{"formula": "L12 Fe3Ga", "sg": "Pm-3m, no. 221", "case": "uniaxial [111] strain of -0.75%", "xc": "r2SCAN+rVV10", "electronic DOS in a window of about ±0.2 eV centered on the Fermi energy [states/eV per atom]": 0.385, "mean Fermi speed [10⁵ m/s]": 3.534, "near-EF spin polarization [%]": -47.86, "largest on-site spin moment [Bohr magnetons]": 2.532, "strain-induced change in total energy [meV per atom]": 0.715, "uniaxial stress σ (positive in tension) [GPa]": -2.488, "experimental value": "unstrained Fe3Ga (Fm-3m): ordered moment = 1.5 μB (for Fe, 298 K, site A)"}
{"formula": "FeV2S6 (iron vanadium sulfide)", "sg": "C2/m, no. 12", "xc": "MS0", "remark": "doubtful", "electronic DOS in a window of about ±0.2 eV centered on the Fermi energy [states/eV per atom]": 0.278}
{"formula": "intermetallic HfV4Mo", "sg": "Cmmm, no. 65", "case": "using the TiV4Mo cell parameters", "xc": "PBEsol", "electronic DOS in a window of about ±0.2 eV centered on the Fermi energy [states/eV per atom]": 1.197, "G_VRH [GPa]": 71.81, "Hill Young's modulus EH [GPa]": 194.8, "VRH Poisson's ratio": 0.357, "aggregate compressional wave velocity VP [km s⁻¹]": 5.804, "transverse acoustic velocity vT in polycrystalline form [km s⁻¹]": 2.740}
{"formula": "TaRe2Se4Te2", "sg": "P3m1, no. 156", "xc": "r2SCAN+rVV10", "electronic DOS in a window of about ±0.2 eV centered on the Fermi energy [states/eV per atom]": 0.793}
{"formula": "intermetallic Ti3Mo", "sg": "Cmcm, no. 63", "xc": "v2-sregTM", "remark": "doubtful: the average over energy may be far from the value at the Fermi level itself, and can even change the other way", "electronic DOS in a window of about ±0.2 eV centered on the Fermi energy [states/eV per atom]": 1.409}
{"formula": "intermetallic VNbWRu3", "sg": "P4mm, no. 99", "case": "(001)-plane biaxial strain: +1.6%", "xc": "HSE06", "electronic DOS in a window of about ±0.2 eV centered on the Fermi energy [states/eV per atom]": 0.522}
{"formula": "FeCuSb2O6", "sg": "R3, no. 146", "xc": "WC", "electronic DOS in a window of about ±0.2 eV centered on the Fermi energy [states/eV per atom]": 0.154, "near-EF spin polarization [%]": 13.99, "largest on-site spin moment [Bohr magnetons]": 3.614}
{"formula": "A15 V3Sn", "xc": "optB86b-vdW", "electronic DOS in a window of about ±0.2 eV centered on the Fermi energy [states/eV per atom]": 1.644}
{"formula": "intermetallic FeRhPt", "sg": "P4/nmm, no. 129", "xc": "PBEsol+SOC", "electronic DOS in a window of about ±0.2 eV centered on the Fermi energy [states/eV per atom]": 1.094, "largest on-site spin moment [Bohr magnetons]": 2.639, "largest orbital moment magnitude on any atom [Bohr magnetons]": 0.059}
{"formula": "HfMoS3Te", "sg": "P3m1, no. 156", "xc": "r²SCAN", "electronic DOS in a window of about ±0.2 eV centered on the Fermi energy [states/eV per atom]": 0.387}
{"formula": "intermetallic CdAl7", "sg": "Fm-3m, no. 225", "xc": "r²SCAN", "remark": "doubtful", "electronic DOS in a window of about ±0.2 eV centered on the Fermi energy [states/eV per atom]": 0.322}
{"formula": "HfZr3Co4", "sg": "Pmmm", "xc": "SCAN", "electronic DOS in a window of about ±0.2 eV centered on the Fermi energy [states/eV per atom]": 0.490, "near-EF spin polarization [%]": 49.23, "largest on-site spin moment [Bohr magnetons]": 1.423}